With WC, we obtain for Mn5Fe2Pt3 (P4/mmm) (remark: doubtful: it includes the strain energy of another functional's geometry) a formation energy from the elements of -0.10 eV/atom.

Calculations on the strontium lanthanum tantalum oxide Sr$_{2}$LaTaO$_{6}$ (R-3) with GGA-PBEsol yield a formation energy from the elements of -3.19 eV/atom.

Calculations on the tin magnesium selenide SnMgSe$_{2}$ (Pmc2$_{1}$) with r²SCAN yield a formation energy from the elements of -0.86 eV/atom.

Calculations on the hafnium niobium carbide Hf$_{2}$Nb$_{2}$C$_{3}$ (C2/m) with GAM (remark: doubtful: it includes the strain energy of another functional's geometry) yield a formation energy from the elements of -0.28 eV/atom.